First-principles data

When Sc4PtPd2Zn in R-3m is calculated with DFT-PBEsol, the ΔEf is -0.9 eV/atom.
When CrAl2 in Pnma (ferromagnetic configuration) is calculated with DFT (LDA) (remark: doubtful: it includes the strain energy of another functional's geometry), the ΔEf is 0.0 eV/atom.
We ran DFT-r2SCAN on Cd5Be2S6Se in R3m and found that its ΔEf is -0.8 eV/atom.
We ran DFT-r2SCAN on Hf3PdCoAgAl3 in P-6 and found that its ΔEf is -0.5 eV/atom.